formula, space group, theory, remark, result, expt.
Hf₂Mn₃Ni, R-3m, r²SCAN, -, site magnetic moment (max.) 3.13 Bohr magnetons; volume magnetization μ0M 0.97 T; abs((N_↑ − N_↓)/(N_↑ + N_↓)) at EF 8 %; ferromagnetic stabilization energy relative to the lowest competing magnetic order 14 meV per magnetic atom, -
CoSnF₆, R-3, r²SCAN, -, site magnetic moment (max.) 2.63 Bohr magnetons; volume magnetization μ0M 0.00 T; ferromagnetic stabilization energy relative to the lowest competing magnetic order -2 meV per magnetic atom, -
CuTi₂O₅, C2/c, r²SCAN+U, -, site magnetic moment (max.) 0.71 Bohr magnetons; volume magnetization μ0M 0.00 T; ferromagnetic stabilization energy relative to the lowest competing magnetic order -13 meV per magnetic atom, -
V₂F₇, Pbcn, r²SCAN, the magnetic order is undecided, site magnetic moment (max.) 1.09 Bohr magnetons; volume magnetization μ0M 0.31 T; ferromagnetic stabilization energy relative to the lowest competing magnetic order 0.0 meV per magnetic atom, -
KMnTe₂, I-4m2, r²SCAN, -, site magnetic moment (max.) 4.15 Bohr magnetons; volume magnetization μ0M 0.35 T; abs((N_↑ − N_↓)/(N_↑ + N_↓)) at EF 100 %; ferromagnetic stabilization energy relative to the lowest competing magnetic order 33 meV per magnetic atom, -
Fe₈Ga₂Si, C2/m, r²SCAN, -, site magnetic moment (max.) 2.70 Bohr magnetons; volume magnetization μ0M 1.78 T; abs((N_↑ − N_↓)/(N_↑ + N_↓)) at EF 39 %; ferromagnetic stabilization energy relative to the lowest competing magnetic order 52 meV per magnetic atom, -
CrTi₄N₅, I4/m, r²SCAN, -, site magnetic moment (max.) 2.24 Bohr magnetons; volume magnetization μ0M 0.00 T; abs((N_↑ − N_↓)/(N_↑ + N_↓)) at EF 0.00 %; ferromagnetic stabilization energy relative to the lowest competing magnetic order -20 meV per magnetic atom, -
Sc₄C₂S, Cmcm, r²SCAN, -, site magnetic moment (max.) 0.13 Bohr magnetons; volume magnetization μ0M 0.00 T; abs((N_↑ − N_↓)/(N_↑ + N_↓)) at EF 0.00 %; ferromagnetic stabilization energy relative to the lowest competing magnetic order -24 meV per magnetic atom, -
orthorhombic CaMoO₃, -, r²SCAN+U, -, site magnetic moment (max.) 1.05 Bohr magnetons; ferromagnetic stabilization energy relative to the lowest competing magnetic order -39 meV per magnetic atom, -
Cu3Cr4Se8, Imm2, r²SCAN, -, site magnetic moment (max.) 2.92 Bohr magnetons; volume magnetization μ0M 0.44 T; abs((N_↑ − N_↓)/(N_↑ + N_↓)) at EF 63 %; ferromagnetic stabilization energy relative to the lowest competing magnetic order 23 meV per magnetic atom, -
Fe2O(SO4)2, C2/m, r²SCAN+U, -, site magnetic moment (max.) 3.98 Bohr magnetons; volume magnetization μ0M 0.00 T; ferromagnetic stabilization energy relative to the lowest competing magnetic order -151 meV per magnetic atom, -
triiron phosphide, Fm-3m, r²SCAN, -, site magnetic moment (max.) 2.71 Bohr magnetons; volume magnetization μ0M 1.70 T; abs((N_↑ − N_↓)/(N_↑ + N_↓)) at EF 18 %; ferromagnetic stabilization energy relative to the lowest competing magnetic order 103 meV per magnetic atom, "Fe3P (Fe3P type, I-4): ordered moment 1.25 μB (for Fe, Fe(III) site, neutron diffraction); Fe3P (tetragonal, I-4): saturation magnetisation 1.19 T (293 K)"